rhombohedral LaTi<sub>15</sub>O<sub>24</sub> (space group #148), u: 5.7, double counting: following, bands: pbesol, kelvin: 600 by PBEsol+DMFT at 600 K with U = 5.7 eV, paramagnetic → charge gap of the paramagnetic DMFT solution 0.7 eV, maximum persistent local moment μ<sub>loc</sub> (one Cartesian component, paramagnetic DMFT) 0.96 Bohr magnetons, maximum root-mean-square z component of the instantaneous local moment in DMFT 1.33 Bohr magnetons
monoclinic LaMgNiN<sub>3</sub> (space group #11) by r2SCAN → net spin moment 0.0 μ_B/atom